Task: estimate the ωB97M-V//ωB97X-D3(BJ) result for the appearance of Cl⁺ from gaseous PF2Cl under electron impact (co-products: PF2 + 2 e⁻) (remark: not checked against measurements).
Answer: thermochemical reaction threshold ΔE(0 K) 16.73 eV

Q: What does CCSD(T)//ωB97X-D3(BJ) give for the gas-phase ion-pair formation e⁻ + PFCl2 → PCl2⁺ + F⁻ + e⁻ (remark: not checked against measurements)?
A: The thermochemical reaction threshold ΔE(0 K) is 10.24 eV.

Q: What does CCSD(T)//ωB97X-D3(BJ) give for the appearance of Cl⁺ from gaseous MoCl2Br under electron impact (co-products: MoClBr + 2 e⁻) (remark: not checked against measurements)?
A: The thermochemical reaction threshold ΔE(0 K) is 16.81 eV.

Task: estimate the PBE0-D3(BJ)//ωB97X-D3(BJ) result for the gas-phase ion-pair formation e⁻ + BiI → Bi⁺ + I⁻ + e⁻ (remark: not checked against measurements; an atom's spin-orbit lowering may be too small).
Answer: thermochemical reaction threshold ΔE(0 K) 6.62 eV

Task: estimate the PBE0-D3(BJ)//ωB97X-D3(BJ) result for O⁺ production in the gas phase through e⁻ + IO → O⁺ + I + 2e⁻ (remark: not checked against measurements).
Answer: thermochemical reaction threshold ΔE(0 K) 16.12 eV

Q: What does B2GP-PLYP-D3(BJ)//ωB97X-D3(BJ) give for the gas-phase ion-pair formation e⁻ + Ir(SiH3)(CO)2 → Ir(SiH3)(CO)⁻ + CO⁺ + e⁻ (remark: not checked against measurements; includes a large, rough spin-orbit shift)?
A: The thermochemical reaction threshold ΔE(0 K) is 14.19 eV.

Task: estimate the PBE0-D3(BJ)//ωB97X-D3(BJ) result for the gas-phase ion-pair formation e⁻ + Si(NMe2)2(NEtMe) → Si(NMe2)(NEtMe)⁺ + NMe2⁻ + e⁻ (remark: not checked against measurements).
Answer: thermochemical reaction threshold ΔE(0 K) 8.84 eV

Task: estimate the B2GP-PLYP-D3(BJ)//ωB97X-D3(BJ) result for the gas-phase dissociative electron attachment e⁻ + tBuCHO → (CH3)3CCO⁻ + H (parent molecule: 2,2-dimethylpropanal) (remark: not checked against measurements).
Answer: thermochemical reaction threshold ΔE(0 K) 3.31 eV